Calculated properties

- Cu2HgGeSTe2Se (space group Cm): PET-OMat-S (machine-learned potential) (remark: without LO-TO splitting) top optical phonon 295 cm-1
- In4PSb3 (space group Amm2): DFT-PBEsol (remark: without LO-TO splitting) top optical phonon 276 cm-1
- Na2Fe2OTe2 (space group I4/mmm): DFT-r2SCAN (remark: without LO-TO splitting) top optical phonon 305 cm-1
- Ba3MoO6 (space group C2/m): DFT-HSE06 (remark: without LO-TO splitting) top optical phonon 781 cm-1
- YOs2GeAs (space group I4mm): DFT-PBEsol (remark: without LO-TO splitting) top optical phonon 289 cm-1
- AlGaSe5 (space group I-4), at 1 GPa: r2SCAN+D3(BJ)-ATM (remark: without LO-TO splitting) top optical phonon 390 cm-1
- B2BrI5 (space group Pm): PET-OMat-S+D3(BJ) (machine-learned potential) (remark: without LO-TO splitting) top optical phonon 739 cm-1
- K2NiF4-type Sr2MnO4: DFT-PBEsol (remark: not the ground state; without LO-TO splitting) top optical phonon 540 cm-1
- CaMn2P2 (space group P-3m1), +1.5% uniaxial strain along [0001], other dimensions held: SevenNet-l3i5 (machine-learned potential) (remark: without LO-TO splitting) top optical phonon 350 cm-1
- TaPt2S3Se3 (space group P3m1), -2.4% uniaxial strain along [1-100], other dimensions held: r2SCAN+D3(BJ) (remark: without LO-TO splitting) top optical phonon 347 cm-1
- SrSnS2 (space group Cm): DFT-PBEsol (remark: without LO-TO splitting) top optical phonon 218 cm-1
- TiP2O6F2 (space group P-3m1): SevenNet-l3i5+D3(BJ) (machine-learned potential) (remark: without LO-TO splitting) top optical phonon 1124 cm-1
- Ti2NbAu (space group P4/mmm), on the lattice of Zr2NbAu: DFT-PBEsol (remark: doubtful; without LO-TO splitting) top optical phonon 207 cm-1
- In4AlAs5 (space group I-4m2): PET-OMAD-S (machine-learned potential) (remark: without LO-TO splitting) top optical phonon 337 cm-1
- GaSbSSe3 (space group P1): DFT-r2SCAN (remark: without LO-TO splitting) top optical phonon 351 cm-1
- chalcopyrite BeSiN2: HISS (remark: without LO-TO splitting) top optical phonon 939 cm-1